[DFT (r2SCAN)] cubic Ta₄Co₂N (100) in Fd3̄m: γ_surf = 3.24 J m⁻²
[DFT (r2SCAN)] monoclinic MgBe₂Se₃ (331̄) in Cc: γ_surf = 0.50 J m⁻²
[r2SCAN+U] monoclinic NiIn₂GeO₆ (113̄) in P2₁/c: γ_surf = 1.36 J m⁻²
[DFT (r2SCAN)] rhombohedral Ta₄Ru (112̄0) in R3̄m: γ_surf = 2.71 J m⁻²